Within DFT-HSE06, monoclinic Hf2ZrS2Se4 (C2) is found to have a theoretical VBM–CBM gap of 1.22 eV.
rhombohedral mercuric hexafluorosilicate (R-3) was studied in DFT-HSE06, where its theoretical VBM–CBM gap equals 5.28 eV.
Within r2SCAN+SOC, tetragonal Cd4SbAsI2 (I-4) is found to have a theoretical VBM–CBM gap of 0.92 eV.
Within AM05, rhombohedral ordered In0.75Ga0.25P0.5Sb0.5 (R3m) (+3.6% (0001) biaxial strain) is found to have a theoretical VBM–CBM gap of 0.00 eV.
trigonal GaScYN3 (P3m1) (uniaxially strained by +1% along [1-100]) was studied in DFT (LDA), where its theoretical VBM–CBM gap equals 0.65 eV.
Within HISS, CdSc3N (Pm-3m) is found to have a theoretical VBM–CBM gap of 0.00 eV.
orthorhombic ordered Ga0.25In0.75N (Pmn21) was studied in DSH, where its theoretical VBM–CBM gap equals 1.23 eV.
As measured, unstrained MoB (β, Cmcm) has a band gap of 0 eV (metallic, no gap). beta-MoB (Cmcm) (+1% biaxial strain in the (010) plane, other dimensions held) was studied in LAK, where its theoretical VBM–CBM gap equals 0.00 eV.